## ε-Fe, (0001)-oriented surface, slab thickness = 3.8 Å
PBE results
remark: doubtful
near-Fermi-level density of states (DOS, window half-width ≈ 0.2 eV): 2.041 states/eV per atom

## Al (Fm3̄m), (001)-oriented surface, slab thickness = 10.0 Å
r2SCAN+D3(BJ) results
near-Fermi-level density of states (DOS, window half-width ≈ 0.2 eV): 0.436 states/eV per atom

## TiTa (Pm3̄m), (110)-oriented surface, slab thickness = 9.3 Å
PBE results
near-Fermi-level density of states (DOS, window half-width ≈ 0.2 eV): 1.687 states/eV per atom

## beta-PbLi, (110)-oriented surface, slab thickness = 12.6 Å
r2SCAN results
remark: doubtful
near-Fermi-level density of states (DOS, window half-width ≈ 0.2 eV): 0.253 states/eV per atom

## NiSi, (001) film, about 8 Å thick, with Al for the outermost Si
PBE results
remark: doubtful
near-Fermi-level density of states (DOS, window half-width ≈ 0.2 eV): 0.354 states/eV per atom

## CdGeI₆ (P312)
r2SCAN+D3(BJ) results
remark: doubtful
near-Fermi-level density of states (DOS, window half-width ≈ 0.2 eV): 0.238 states/eV per atom

## Zr₆CN₅ (C2/m), (100)-oriented surface, slab thickness = 9.8 Å
optB86b-vdW results
remark: doubtful: the k-mesh, or the interpolation on it, may be too coarse
near-Fermi-level density of states (DOS, window half-width ≈ 0.2 eV): 0.400 states/eV per atom

## hexagonal Pd₂Si, (101̄0)-oriented surface, slab thickness = 16.8 Å
PBEsol results
near-Fermi-level density of states (DOS, window half-width ≈ 0.2 eV): 0.229 states/eV per atom

## MoVO₂ (P3̄m1), (101̄0)-oriented surface, slab thickness = 7.1 Å
PBEsol results
remark: doubtful: the cells may differ in a second way, such as a distortion that only some of them made, so their differences needn't come from the stated change
near-Fermi-level density of states (DOS, window half-width ≈ 0.2 eV): 0.662 states/eV per atom

## Cd₃Th, (0001) thin film, ~10 Å thick, outermost Cd replaced by Hg
r2SCAN+SOC results
near-Fermi-level density of states (DOS, window half-width ≈ 0.2 eV): 0.590 states/eV per atom

## AuCoGeSi (Pmn2₁), (100)-oriented surface, slab thickness = 5.4 Å
PBE results
near-Fermi-level density of states (DOS, window half-width ≈ 0.2 eV): 0.642 states/eV per atom

## NbTiC₂ (P4/mmm), (110)-oriented surface, slab thickness = 6.6 Å
r2SCAN results
near-Fermi-level density of states (DOS, window half-width ≈ 0.2 eV): 0.258 states/eV per atom

## NbSTe (R3m), nanosheet, 1L nanosheet
PBEsol results
near-Fermi-level density of states (DOS, window half-width ≈ 0.2 eV): 1.125 states/eV per atom

## MoNb (Cmmm), (010)-oriented surface, slab thickness = 9.2 Å
PBE results
near-Fermi-level density of states (DOS, window half-width ≈ 0.2 eV): 0.921 states/eV per atom

## Al₄Cu₂Ni (R3m), (112̄0)-oriented surface, slab thickness = 5.5 Å
PBE results
remark: doubtful
near-Fermi-level density of states (DOS, window half-width ≈ 0.2 eV): 0.552 states/eV per atom

## Ta2NbGe6 (C222), (001) surface, 20.4 Å film
PBEsol results
near-Fermi-level density of states (DOS, window half-width ≈ 0.2 eV): 0.578 states/eV per atom

## NiRu₅ (Pmn2₁), (100)-oriented surface, slab thickness = 6.8 Å
r2SCAN+rVV10 results
near-Fermi-level density of states (DOS, window half-width ≈ 0.2 eV): 1.361 states/eV per atom

## NiAs-type PtSb (P63/mmc), (10-10) surface, 11.0 Å film
PBE results
near-Fermi-level density of states (DOS, window half-width ≈ 0.2 eV): 0.458 states/eV per atom

## InCd₃ (R3̄m)
r2SCAN results
near-Fermi-level density of states (DOS, window half-width ≈ 0.2 eV): 0.362 states/eV per atom
average Fermi velocity: 10.47 10⁵ m/s

## Ti2CuAl3 (Cm), (010) surface, 5.8 Å film
r2SCAN results
near-Fermi-level density of states (DOS, window half-width ≈ 0.2 eV): 0.880 states/eV per atom

## Mn2As, (100) film, about 7 Å thick, with Fe for the outermost Mn
PBE results
near-Fermi-level density of states (DOS, window half-width ≈ 0.2 eV): 0.812 states/eV per atom
near-EF spin polarization: -13.85 %
largest single-site spin moment (m_max): 3.200 μB

## RhNb (P4/mmm), (110)-oriented surface, slab thickness = 10.0 Å
r2SCAN+rVV10 results
near-Fermi-level density of states (DOS, window half-width ≈ 0.2 eV): 0.935 states/eV per atom

## NiSe (P4/nmm)
PBE+D3(BJ) results
near-Fermi-level density of states (DOS, window half-width ≈ 0.2 eV): 1.056 states/eV per atom
average Fermi velocity: 3.202 10⁵ m/s

## PdPtSi₂ (Pmn2₁)
PBEsol results
near-Fermi-level density of states (DOS, window half-width ≈ 0.2 eV): 0.254 states/eV per atom

## TaNbAsP (Imm2), (010) surface, 6.8 Å film
PBE results
near-Fermi-level density of states (DOS, window half-width ≈ 0.2 eV): 0.613 states/eV per atom

## 4H-Ag (P6₃/mmc)
PW91 results
near-Fermi-level density of states (DOS, window half-width ≈ 0.2 eV): 0.279 states/eV per atom
average Fermi velocity: 13.65 10⁵ m/s

## CdPtSb₃ (I4mm), nanosheet, 1L nanosheet
PBE+D3(BJ) results
near-Fermi-level density of states (DOS, window half-width ≈ 0.2 eV): 0.467 states/eV per atom

## Zr₂SiGe (Pmn2₁)
optB88-vdW results
near-Fermi-level density of states (DOS, window half-width ≈ 0.2 eV): 0.241 states/eV per atom

## Zr2CS MAX phase (P63/mmc), (11-20) surface, 5.1 Å film
r2SCAN+rVV10 results
near-Fermi-level density of states (DOS, window half-width ≈ 0.2 eV): 0.404 states/eV per atom

## hexagonal close-packed Lu, (0001)-oriented surface, slab thickness = 10.7 Å
LDA results
near-Fermi-level density of states (DOS, window half-width ≈ 0.2 eV): 2.103 states/eV per atom

## hcp Ni (P6₃/mmc), (0001)-oriented surface, slab thickness = 8.0 Å
WC results
near-Fermi-level density of states (DOS, window half-width ≈ 0.2 eV): 1.913 states/eV per atom
near-EF spin polarization: -81.91 %
largest single-site spin moment (m_max): 0.692 μB

## face-centered cubic Ru, (110)-oriented surface, slab thickness = 5.3 Å
PBEsol results
near-Fermi-level density of states (DOS, window half-width ≈ 0.2 eV): 1.363 states/eV per atom